Simulation summary

Formula  Symmetry  Functional  V/N [A^3/atom]
LiC6Br  P-6  r2SCAN+rVV10  13.8